Computed values

KMn₂Fe₈GaAs₄ (space group P2/m) | r2SCAN meta-GGA | volume 15.6 Å3/atom